{"compound": "Zr3Si5/Si interface with 2/3 ML Ga in plane 1 and a doping concentration of 3 × 10²⁰ cm⁻³", "method": "LDA", "work of separation [J/m²]": 2.95, "Fermi level's depth in the slab's own bands [eV]": 0.00, "log10 of the n-type contact resistivity [Ω cm²]": -9.24, "log10 of the p-type contact resistivity [Ω cm²]": -8.87}
{"compound": "Si(O)–Si(NH) dimer terminated by H2N on the left and OH on the right at a strain of +0.5%", "method": "PBE", "strain and crowding energy [eV per dimer]": 1.81, "ionisation energy [eV]": 4.04}
{"compound": "SiC: 4H-SiC with 1 O added, and 2 C and 1 Si removed, in charge state +2, structure 61d6f5", "method": "PBEsol", "energy from the start [eV]": -0.09}
{"compound": "Ga3IrTh", "space_group": "I4mm, tetragonal", "method": "r²SCAN", "volume [Å³ per atom]": 19.3}
{"compound": "Zn4Cu7S8", "space_group": "R3m, rhombohedral", "method": "r²SCAN", "net moment [μB per atom]": 0.00}
{"compound": "SnMo6Se8", "space_group": "R-3", "method": "r²SCAN", "mean surface energy of the equilibrium shape [J/m²]": 0.35, "share of the equilibrium shape on its main form of face [%]": 67, "flatness of the equilibrium shape": 1, "elongation of the equilibrium shape": 1, "sphericity of the equilibrium shape": 0.89, "formation energy of a 5 nm particle [eV per atom]": -0.509}
{"compound": "Co3As", "space_group": "Pm-3m, cubic", "system": "spin polarization neglected", "method": "PBE", "energy of formation [eV per atom]": -0.01}
{"compound": "Ag3Ba4F11", "space_group": "R3m, rhombohedral", "method": "r2SCAN+rVV10", "net moment [μB per atom]": 0.00}
{"compound": "PdLaAs", "space_group": "P63/mmc, hexagonal", "method": "r²SCAN", "density [g/cm³]": 7.91, "energy above competing phases [meV/atom]": -51, "cohesive energy [eV/atom]": 5.03, "states at Fermi level [per eV per atom]": 0.12}
{"compound": "BiNaCs2Cl6", "space_group": "Fm-3m, cubic", "method": "vdW-DF3-opt2", "calculated least direct gap [eV]": 3.86}
{"compound": "B2 OsTi (110)", "space_group": "Pm-3m, cubic", "method": "PET-MAD, on structures that it relaxed and DFT didn't", "remark": "on (110), nearest to Os and Ti", "energy of N2's fragments side by side by a learned potential, which relaxed the structures [eV]": -1.76}
{"compound": "BeTa2B3", "space_group": "Fmmm, orthorhombic", "system": "hydrogen at an interstitial site (H_i)", "method": "r²SCAN", "binding energy of one added H atom [eV]": -1.86, "volume that one added H atom takes up [Å³]": 2.6, "change of the cell's net moment with one H atom added [μB]": 0.00}